- a-InGaZnO$_4$ (low density, 4.75 g/cc), O atom (neighbours Ga at 1.82 Å (which has 4 O), In at 2.14 Å (4 O), In at 2.15 Å (5 O); 2.72 Å from the defect) at an O vacancy (charge +1; the missing O was bonded to 1 In, 1 Ga and 1 Zn; nearest metals In at 1.7 Å, Zn at 1.9 Å, Ga at 2.7 Å, Zn at 2.9 Å and Zn at 3.6 Å): HSE06 on r²SCAN geometries (remark: not checked against measurements; a learned potential made the glass; this form is never the stable one in HSE06) ¹⁷O isotropic hyperfine coupling constant -103 MHz, smallest-magnitude principal value of the ¹⁷O hyperfine tensor -92.0 MHz, intermediate-magnitude ¹⁷O A-tensor principal component -92.0 MHz, oxygen-17 principal hyperfine parameter A of largest magnitude -125 MHz
- amorphous InGaZnO_x (In/Ga/Zn molar ratio 3/1/2), O atom (neighbours Zn at 2.06 Å (which has 4 O), In at 2.09 Å (6 O), In at 2.12 Å (5 O); 2.38 Å from the defect) at interstitial H (charge 0; as H on metal; nearest metals Zn at 1.7 Å, Zn at 1.9 Å, Zn at 2.7 Å, In at 3.0 Å and Zn at 3.1 Å): r2SCAN meta-GGA (remark: a learned potential made the glass; the structure isn't a minimum in HSE06; this form is never the stable one in HSE06) ¹⁷O isotropic hyperfine coupling constant -56.0 MHz, smallest-magnitude principal value of the ¹⁷O hyperfine tensor -34.0 MHz, intermediate-magnitude ¹⁷O A-tensor principal component -35.0 MHz, oxygen-17 principal hyperfine parameter A of largest magnitude -100 MHz
- Ga$_2$O$_3$ in the amorphous state, O atom (neighbours Ga at 1.81 Å (which has 4 O), Ga at 1.96 Å (5 O), Ga at 2.01 Å (4 O); 2.83 Å from the defect) at an O vacancy holding two H (charge +1; as one H on metal and a hydroxyl; the missing O was bonded to 3 Ga; nearest metals Ga at 1.9 Å, Ga at 1.9 Å, Ga at 2.5 Å, Ga at 3.3 Å and Ga at 3.5 Å): LAK on r²SCAN geometries (remark: not checked against measurements; a learned potential made the glass; this form is never the stable one in HSE06) ¹⁷O isotropic hyperfine coupling constant -102 MHz, smallest-magnitude principal value of the ¹⁷O hyperfine tensor -88.0 MHz, intermediate-magnitude ¹⁷O A-tensor principal component -89.0 MHz, oxygen-17 principal hyperfine parameter A of largest magnitude -128 MHz
- a-InGaO (In:Ga = 1:5), O atom (neighbours Ga at 1.88 Å (which has 4 O), Ga at 1.95 Å (6 O), In at 2.08 Å (5 O); H at 2.21 Å; 2.21 Å from the defect) at an O vacancy holding two H (charge +1; as two H on metals; the missing O was bonded to 1 In and 3 Ga; nearest metals Ga at 2.1 Å, Ga at 2.3 Å, In at 2.3 Å, Ga at 2.9 Å and In at 3.6 Å): HSE06 on r²SCAN geometries (remark: a learned potential made the glass; the structure isn't a minimum in HSE06; this form is never the stable one in HSE06) ¹⁷O isotropic hyperfine coupling constant -25.4 MHz, smallest-magnitude principal value of the ¹⁷O hyperfine tensor -9.7 MHz, intermediate-magnitude ¹⁷O A-tensor principal component -10.2 MHz, oxygen-17 principal hyperfine parameter A of largest magnitude -56.4 MHz
- amorphous In-Ga-Zn oxide (In:Ga:Zn = 1:3:6), O atom (neighbours Ga at 1.86 Å (which has 4 O), Zn at 2.03 Å (4 O), Zn at 2.06 Å (4 O), Zn at 2.12 Å (4 O); 2.32 Å from the defect) at interstitial H (charge 0; as H on metal; nearest metals Zn at 1.8 Å, Zn at 1.8 Å, Zn at 2.1 Å, Zn at 2.4 Å and Ga at 3.0 Å): r2SCAN meta-GGA (remark: a learned potential made the glass; the structure isn't a minimum in HSE06; this form is never the stable one in HSE06) ¹⁷O isotropic hyperfine coupling constant -33.9 MHz, smallest-magnitude principal value of the ¹⁷O hyperfine tensor -18.1 MHz, intermediate-magnitude ¹⁷O A-tensor principal component -18.3 MHz, oxygen-17 principal hyperfine parameter A of largest magnitude -65.3 MHz
- amorphous In-Zn oxide (In:Zn = 1:3), O atom (neighbours Zn at 1.98 Å (which has 4 O), Zn at 2.06 Å (5 O), Zn at 2.08 Å (4 O), In at 2.36 Å (4 O); 2.64 Å from the defect) at an O vacancy (charge +1; the missing O was bonded to 1 In and 3 Zn; nearest metals In at 1.9 Å, Zn at 2.0 Å, Zn at 2.1 Å, Zn at 2.3 Å and Zn at 3.4 Å): HSE06 on r²SCAN geometries (remark: not checked against measurements; a learned potential made the glass; it may ionize in a larger cell; this form is never the stable one in HSE06) ¹⁷O isotropic hyperfine coupling constant -63.0 MHz, smallest-magnitude principal value of the ¹⁷O hyperfine tensor -49.7 MHz, intermediate-magnitude ¹⁷O A-tensor principal component -49.9 MHz, oxygen-17 principal hyperfine parameter A of largest magnitude -89.4 MHz
- amorphous InGaZnO_x (In/Ga/Zn molar ratio 5/1/3), O atom (neighbours Ga at 1.83 Å (which has 3 O), Zn at 1.95 Å (4 O), In at 2.16 Å (6 O); 2.6 Å from the defect) at an O vacancy (charge +1; the missing O was bonded to 1 In, 1 Ga and 1 Zn; nearest metals Ga at 1.6 Å, Zn at 1.7 Å, In at 2.3 Å, Zn at 3.4 Å and In at 3.5 Å): HSE06 on r²SCAN geometries (remark: not checked against measurements; a learned potential made the glass; it may ionize in a larger cell; this form is never the stable one in HSE06) ¹⁷O isotropic hyperfine coupling constant -46.4 MHz, smallest-magnitude principal value of the ¹⁷O hyperfine tensor -35.7 MHz, intermediate-magnitude ¹⁷O A-tensor principal component -36.2 MHz, oxygen-17 principal hyperfine parameter A of largest magnitude -67.2 MHz
- a-GaZnO (Ga:Zn = 2:1), O atom (neighbours Ga at 1.81 Å (which has 4 O), Ga at 1.87 Å (5 O), Zn at 2.13 Å (4 O); 2.39 Å from the defect) at interstitial H (charge 0; as H on metal; nearest metals Zn at 1.8 Å, Zn at 1.9 Å, Zn at 2.8 Å, Zn at 3.1 Å and Ga at 3.3 Å): LAK on r²SCAN geometries (remark: a learned potential made the glass; this form is never the stable one in HSE06) ¹⁷O isotropic hyperfine coupling constant -39.4 MHz, smallest-magnitude principal value of the ¹⁷O hyperfine tensor -29.7 MHz, intermediate-magnitude ¹⁷O A-tensor principal component -30.0 MHz, oxygen-17 principal hyperfine parameter A of largest magnitude -58.4 MHz
- amorphous In-Ga-Zn oxide (In:Ga:Zn = 3:2:1), O atom (neighbours Zn at 2.01 Å (which has 4 O), In at 2.14 Å (6 O), In at 2.16 Å (5 O), Ga at 2.32 Å (4 O); 2.41 Å from the defect) at an O vacancy (charge +1; the missing O was bonded to 1 In, 1 Ga and 2 Zn; nearest metals Ga at 1.9 Å, Zn at 2.2 Å, Zn at 2.2 Å, In at 2.4 Å and In at 3.5 Å): HSE06 on r²SCAN geometries (remark: not checked against measurements; a learned potential made the glass; it may ionize in a larger cell; this form is never the stable one in HSE06) ¹⁷O isotropic hyperfine coupling constant -84.0 MHz, smallest-magnitude principal value of the ¹⁷O hyperfine tensor -68.0 MHz, intermediate-magnitude ¹⁷O A-tensor principal component -68.0 MHz, oxygen-17 principal hyperfine parameter A of largest magnitude -117 MHz
- amorphous InGaZnO_x (In/Ga/Zn molar ratio 1/3/2), O atom (neighbours Ga at 1.83 Å (which has 4 O), Zn at 1.93 Å (4 O), Zn at 1.96 Å (4 O); 2.37 Å from the defect) at interstitial H (charge 0; as H on metal; nearest metals Zn at 1.8 Å, Ga at 1.9 Å, Ga at 2.8 Å, Ga at 2.8 Å and Zn at 3.1 Å): r2SCAN meta-GGA (remark: a learned potential made the glass; this form is never the stable one in HSE06) ¹⁷O isotropic hyperfine coupling constant -31.0 MHz, smallest-magnitude principal value of the ¹⁷O hyperfine tensor 5.0 MHz, intermediate-magnitude ¹⁷O A-tensor principal component 6.0 MHz, oxygen-17 principal hyperfine parameter A of largest magnitude -104 MHz
- amorphous Ga-Zn oxide (Ga:Zn = 1:1), O atom (neighbours Ga at 1.89 Å (which has 4 O), Zn at 1.96 Å (3 O), Zn at 1.99 Å (4 O), Zn at 2.31 Å (4 O); 3.2 Å from the defect) at an O vacancy (charge +1; the missing O was bonded to 2 Ga and 1 Zn; nearest metals Zn at 1.9 Å, Ga at 2.1 Å, Ga at 2.3 Å, Ga at 3.2 Å and Zn at 3.2 Å): HSE06 on r²SCAN geometries (remark: not checked against measurements; a learned potential made the glass; it may ionize in a larger cell; this form is never the stable one in HSE06) ¹⁷O isotropic hyperfine coupling constant -71.6 MHz, smallest-magnitude principal value of the ¹⁷O hyperfine tensor -65.6 MHz, intermediate-magnitude ¹⁷O A-tensor principal component -65.9 MHz, oxygen-17 principal hyperfine parameter A of largest magnitude -83.3 MHz
- amorphous In-Zn oxide (In:Zn = 1:2), O atom (neighbours Zn at 2.00 Å (which has 4 O), Zn at 2.04 Å (5 O), In at 2.10 Å (4 O), In at 2.24 Å (6 O); H at 2.29 Å; 2.29 Å from the defect) at an O vacancy holding two H (charge +1; as two H on metals; the missing O was bonded to 2 In and 2 Zn; nearest metals Zn at 1.9 Å, In at 2.1 Å, In at 2.3 Å, Zn at 3.0 Å and Zn at 3.4 Å): HSE06 on r²SCAN geometries (remark: a learned potential made the glass; this form is never the stable one in HSE06) ¹⁷O isotropic hyperfine coupling constant -36.5 MHz, smallest-magnitude principal value of the ¹⁷O hyperfine tensor -16.1 MHz, intermediate-magnitude ¹⁷O A-tensor principal component -16.5 MHz, oxygen-17 principal hyperfine parameter A of largest magnitude -76.8 MHz
- a-GaZnO (Ga:Zn = 1:5), O atom (neighbours Zn at 1.96 Å (which has 4 O), Zn at 1.98 Å (4 O), Zn at 1.98 Å (4 O), Zn at 2.07 Å (4 O); 2.46 Å from the defect) with the most spin in its sphere at interstitial H (charge 0; as H on metal; nearest metals Zn at 1.7 Å, Zn at 1.8 Å, Zn at 3.1 Å, Zn at 3.3 Å and Ga at 3.3 Å): r2SCAN meta-GGA (remark: a learned potential made the glass; the structure isn't a minimum in HSE06; this form is never the stable one in HSE06) ¹⁷O isotropic hyperfine coupling constant -25.0 MHz, smallest-magnitude principal value of the ¹⁷O hyperfine tensor 2.0 MHz, intermediate-magnitude ¹⁷O A-tensor principal component 2.0 MHz, oxygen-17 principal hyperfine parameter A of largest magnitude -81.0 MHz
- a-GaZnO (Ga:Zn = 5:1), O atom (neighbours Ga at 1.89 Å (which has 4 O), Ga at 1.89 Å (3 O), Ga at 1.90 Å (4 O); 3.35 Å from the defect) at an O vacancy holding one H (charge 0; as H on metal; the missing O was bonded to 3 Ga; nearest metals Ga at 1.7 Å, Ga at 1.9 Å, Ga at 2.1 Å, Ga at 3.4 Å and Ga at 3.5 Å): r2SCAN meta-GGA (remark: not checked against measurements; a learned potential made the glass; it may ionize in a larger cell; this form is never the stable one in HSE06) ¹⁷O isotropic hyperfine coupling constant -63.9 MHz, smallest-magnitude principal value of the ¹⁷O hyperfine tensor -58.7 MHz, intermediate-magnitude ¹⁷O A-tensor principal component -58.8 MHz, oxygen-17 principal hyperfine parameter A of largest magnitude -74.2 MHz
- a-InGaO (In:Ga = 3:1), O atom (neighbours In at 2.03 Å (which has 4 O), In at 2.07 Å (5 O), In at 2.20 Å (6 O); 2.48 Å from the defect) at an O vacancy (charge +1; the missing O was bonded to 2 In and 1 Ga; nearest metals Ga at 1.8 Å, In at 2.1 Å, In at 2.7 Å, In at 2.9 Å and In at 3.7 Å): HSE06 on r²SCAN geometries (remark: not checked against measurements; a learned potential made the glass; this form is never the stable one in HSE06) ¹⁷O isotropic hyperfine coupling constant -27.8 MHz, smallest-magnitude principal value of the ¹⁷O hyperfine tensor -18.9 MHz, intermediate-magnitude ¹⁷O A-tensor principal component -19.1 MHz, oxygen-17 principal hyperfine parameter A of largest magnitude -45.5 MHz
- amorphous InGaZnO_x (In/Ga/Zn molar ratio 2/3/1), O atom (neighbours Ga at 1.83 Å (which has 4 O), Zn at 1.96 Å (3 O), In at 2.08 Å (6 O); 3.22 Å from the defect) at an O vacancy (charge +1; the missing O was bonded to 1 In, 1 Ga and 2 Zn; nearest metals Zn at 1.9 Å, Zn at 1.9 Å, Ga at 2.0 Å, In at 2.4 Å and In at 3.3 Å): HSE06 on r²SCAN geometries (remark: not checked against measurements; a learned potential made the glass; the structure isn't a minimum in HSE06; this form is never the stable one in HSE06) ¹⁷O isotropic hyperfine coupling constant -57.0 MHz, smallest-magnitude principal value of the ¹⁷O hyperfine tensor -48.3 MHz, intermediate-magnitude ¹⁷O A-tensor principal component -48.4 MHz, oxygen-17 principal hyperfine parameter A of largest magnitude -74.2 MHz
- amorphous InGaZnO_x (In/Ga/Zn molar ratio 1/2/1), O atom (neighbours Ga at 1.86 Å (which has 4 O), Ga at 1.88 Å (4 O), Zn at 2.11 Å (4 O); 2.43 Å from the defect) at interstitial H (charge 0; as H on metal; nearest metals Zn at 1.8 Å, Ga at 2.5 Å, Ga at 2.9 Å, Ga at 3.0 Å and Ga at 3.1 Å): r2SCAN meta-GGA (remark: a learned potential made the glass; this form is never the stable one in HSE06) ¹⁷O isotropic hyperfine coupling constant -42.6 MHz, smallest-magnitude principal value of the ¹⁷O hyperfine tensor -30.0 MHz, intermediate-magnitude ¹⁷O A-tensor principal component -30.4 MHz, oxygen-17 principal hyperfine parameter A of largest magnitude -67.4 MHz
- amorphous In-Zn oxide (In:Zn = 5:1), O atom (neighbours In at 2.07 Å (which has 3 O), In at 2.16 Å (6 O), In at 2.28 Å (6 O), In at 2.36 Å (6 O); 3.08 Å from the defect) at an O vacancy (charge +1; the missing O was bonded to 3 In; nearest metals In at 1.8 Å, In at 2.0 Å, In at 2.2 Å, In at 3.6 Å and In at 3.6 Å): HSE06 on r²SCAN geometries (remark: not checked against measurements; a learned potential made the glass; this form is never the stable one in HSE06) ¹⁷O isotropic hyperfine coupling constant -26.6 MHz, smallest-magnitude principal value of the ¹⁷O hyperfine tensor -14.4 MHz, intermediate-magnitude ¹⁷O A-tensor principal component -14.6 MHz, oxygen-17 principal hyperfine parameter A of largest magnitude -50.9 MHz
- amorphous InGaZnO_x (In/Ga/Zn molar ratio 1/1/2), O atom (neighbours Ga at 1.81 Å (which has 3 O), Zn at 1.99 Å (4 O), In at 2.10 Å (6 O); 2.8 Å from the defect) at an O vacancy (charge +1; the missing O was bonded to 2 Ga and 1 Zn; nearest metals Ga at 1.5 Å, Ga at 1.8 Å, Zn at 2.0 Å, In at 3.2 Å and Zn at 3.2 Å): HSE06 on r²SCAN geometries (remark: not checked against measurements; a learned potential made the glass; the structure isn't a minimum in HSE06; this form is never the stable one in HSE06) ¹⁷O isotropic hyperfine coupling constant -20.2 MHz, smallest-magnitude principal value of the ¹⁷O hyperfine tensor -8.9 MHz, intermediate-magnitude ¹⁷O A-tensor principal component -9.7 MHz, oxygen-17 principal hyperfine parameter A of largest magnitude -41.9 MHz
- amorphous In2O3, O atom (neighbours In at 2.09 Å (which has 4 O), In at 2.19 Å (5 O), In at 2.37 Å (6 O), In at 2.46 Å (6 O); 2.35 Å from the defect) at an O vacancy (charge +1; the missing O was bonded to 4 In; nearest metals In at 2.0 Å, In at 2.2 Å, In at 2.3 Å, In at 2.7 Å and In at 3.4 Å): r2SCAN meta-GGA (remark: not checked against measurements; a learned potential made the glass; it may ionize in a larger cell; this form is never the stable one in HSE06) ¹⁷O isotropic hyperfine coupling constant -35.8 MHz, smallest-magnitude principal value of the ¹⁷O hyperfine tensor -27.3 MHz, intermediate-magnitude ¹⁷O A-tensor principal component -27.4 MHz, oxygen-17 principal hyperfine parameter A of largest magnitude -52.6 MHz
- amorphous In-Ga-Zn oxide (In:Ga:Zn = 10:1:1), O atom (neighbours Ga at 1.85 Å (which has 4 O), Zn at 2.17 Å (5 O), In at 2.18 Å (5 O); H at 2.24 Å; 2.24 Å from the defect) at interstitial H (charge 0; as H on metal; nearest metals Zn at 1.8 Å, In at 2.4 Å, Ga at 2.7 Å, In at 3.0 Å and Ga at 3.1 Å): r2SCAN meta-GGA (remark: a learned potential made the glass; this form is never the stable one in HSE06) ¹⁷O isotropic hyperfine coupling constant -48.0 MHz, smallest-magnitude principal value of the ¹⁷O hyperfine tensor -19.0 MHz, intermediate-magnitude ¹⁷O A-tensor principal component -19.0 MHz, oxygen-17 principal hyperfine parameter A of largest magnitude -106 MHz
- a-InZnO (In:Zn = 1:1), O atom (neighbours Zn at 1.93 Å (which has 3 O), In at 2.06 Å (5 O), Zn at 2.08 Å (4 O); 2.64 Å from the defect) at an O vacancy (charge +1; the missing O was bonded to 3 In and 1 Zn; nearest metals Zn at 1.8 Å, In at 2.1 Å, In at 2.1 Å, In at 2.9 Å and In at 3.1 Å): HSE06 on r²SCAN geometries (remark: not checked against measurements; a learned potential made the glass; it may ionize in a larger cell; this form is never the stable one in HSE06) ¹⁷O isotropic hyperfine coupling constant -28.9 MHz, smallest-magnitude principal value of the ¹⁷O hyperfine tensor -15.1 MHz, intermediate-magnitude ¹⁷O A-tensor principal component -15.5 MHz, oxygen-17 principal hyperfine parameter A of largest magnitude -55.9 MHz
- amorphous InGaZnO_x (In/Ga/Zn molar ratio 3/1/1), O atom (neighbours In at 2.10 Å (which has 4 O), In at 2.24 Å (6 O), In at 2.42 Å (6 O), In at 2.50 Å (6 O); 3.35 Å from the defect) at an O vacancy (charge +1; the missing O was bonded to 4 In; nearest metals In at 2.1 Å, In at 2.2 Å, In at 2.6 Å, In at 2.6 Å and In at 3.7 Å): HSE06 on r²SCAN geometries (remark: not checked against measurements; a learned potential made the glass; it may ionize in a larger cell; this form is never the stable one in HSE06) ¹⁷O isotropic hyperfine coupling constant -40.5 MHz, smallest-magnitude principal value of the ¹⁷O hyperfine tensor -30.6 MHz, intermediate-magnitude ¹⁷O A-tensor principal component -30.7 MHz, oxygen-17 principal hyperfine parameter A of largest magnitude -60.2 MHz
- a-InGaO (In:Ga = 1:1), O atom (neighbours Ga at 1.84 Å (which has 4 O), In at 2.12 Å (5 O), In at 2.20 Å (5 O); 2.53 Å from the defect) at an O vacancy (charge +1; the missing O was bonded to 2 In and 1 Ga; nearest metals In at 1.9 Å, In at 2.0 Å, Ga at 2.3 Å, Ga at 3.6 Å and Ga at 3.6 Å): r2SCAN meta-GGA (remark: not checked against measurements; a learned potential made the glass; this form is never the stable one in HSE06) ¹⁷O isotropic hyperfine coupling constant -49.2 MHz, smallest-magnitude principal value of the ¹⁷O hyperfine tensor -41.1 MHz, intermediate-magnitude ¹⁷O A-tensor principal component -41.4 MHz, oxygen-17 principal hyperfine parameter A of largest magnitude -65.2 MHz